Computed values

## Pb7 S3 Se3 Te1 in R3m, (0001) biaxial strain, ε∥ = +2%, ε⊥ = 0
SevenNet-0 (machine-learned potential) results
energy relative to the unstrained cell: 6.681 meV/atom
mean in-plane stress, positive in tension: 1.738 GPa

## Pb4 S5 Sn1 in R-3m
PBEsol results
formation energy: -0.53 eV/atom

## C30H36Br2N2O4 in P-1
LDA results
mean electron effective mass: 3.20 m_e

## Ge3 Pb4 Sn1 in Cmm2, (100)-plane biaxial strain: +3%
optPBE-vdW results
density of states within about 0.2 eV of the Fermi level: 0.336 states/eV per atom